First-principles data

- Cs5KF6 (C2/m): hybrid DFT (HSE06) computed E_g (direct) 7.35 eV, computed E_gap with SO coupling 7.30 eV
- TiRh3Al2 (P4/mmm): DFT (r2SCAN) Im ε_inter at ħω = 0.5 eV 28, Im ε_inter at ħω = 0.75 eV 27, Im ε_inter at ħω = 1 eV 28, Im ε_inter at ħω = 1.25 eV 24, Im ε_inter at ħω = 1.5 eV 19, Im ε_inter at ħω = 2 eV 14
- Ti4ZnAlN2 (P-6m2): DFT (r2SCAN) magnitude of the Al quadrupole coupling constant 14.7 MHz, frequency of the uppermost Al NQR line 4.42 MHz, principal component of the electric field gradient at the nitrogen site 0.10 ×10²¹ V/m², EFG asymmetry parameter η at the N site 0.00, magnitude of the N quadrupole coupling constant 0.052 MHz, frequency of the uppermost N NQR line 0.039 MHz
- Rb3BaZn2F9 (P-3m1): DFT (r2SCAN) NN Zn–F separation 2.00 Å, NN Ba–F separation 2.53 Å, NN Rb–F separation 2.83 Å
- Ba3Ga3N5 (C2/c): DFT (r2SCAN) bulk modulus B 85 GPa
- ScGa4 (Imma): DFT (r2SCAN) ΔE_f -0.3 eV per atom
- marcasite iron ditelluride: DFT (r2SCAN) ΔE_f -0.1 eV per atom; vs experimental value: formation enthalpy = -17.2 kcal/mol (298 K)
- ScIr7 (Fm-3m): DFT (r2SCAN) L* 87, CIE a* 0.00, colour coordinate b* 2, colour coordinate C* (CIELAB) 2
- Ti7S12 (P-1): DFT (r2SCAN) titanium 3d occupation number per atom 2.7, barycentre of the filled part of the Ti 3d band referenced to the Fermi energy -3.44 eV, sulfur 3p occupation number per atom 4.6, barycentre of the filled part of the S 3p band referenced to the Fermi energy -3.79 eV
- ZnMnCl6 (P-31m): r2SCAN+U+rVV10 zinc 3d occupation number per atom 10, centroid of the occupied Zn 3d PDOS (E_VBM = 0) -5.21 eV, manganese 3d occupation number per atom 5.0, centroid of the occupied Mn 3d PDOS (E_VBM = 0) -4.01 eV, chlorine 3p occupation number per atom 5.4, centroid of the occupied Cl 3p PDOS (E_VBM = 0) -1.88 eV
- La5AuSe8 (I-4): r2SCAN+rVV10 ΔE_f -2.0 eV per atom
- C20H24Cl4N2O4Pd (P-1): r2SCAN+rVV10 electron effective mass m_n* (density of states) 11 m_0, effective DOS N_c (T = 300 K) 9.2e+20 per cm³, ΔE to next CB 0.02 eV, hole effective mass m_h* 6.1 m_0, hole density-of-states effective mass 6.3 m_0, 300 K effective density of valence-band states N_V 4e+20 per cm³
- Y2CoPdGe4 (Amm2): DFT (r2SCAN) germanium 4s occupation number per atom 1.4, barycentre of the filled part of the Ge 4s band referenced to the Fermi energy -9.16 eV, germanium 4p occupation number per atom 2.9, barycentre of the filled part of the Ge 4p band referenced to the Fermi energy -3.51 eV
- LiEuNiF6 (P-31c): r2SCAN+U NN Ni–F separation 2.00 Å, NN Li–F separation 2.01 Å, NN Eu–F separation 2.25 Å
- CaGa2MoO6 (C2/c): r2SCAN+U stiffness coefficient c44 75.8 GPa, stiffness coefficient c55 63.9 GPa, stiffness coefficient c66 27.2 GPa, stiffness coefficient c15 -2.1 GPa, stiffness coefficient c25 2.6 GPa, stiffness coefficient c35 0.6 GPa
- Y3GeTe2 (C2/m): r2SCAN+rVV10 spectral reflectance R(λ) at 450 nm 33 %, spectral reflectance R(λ) at 550 nm 35 %, spectral reflectance R(λ) at 633 nm 35 %, spectral reflectance R(λ) at 650 nm 35 %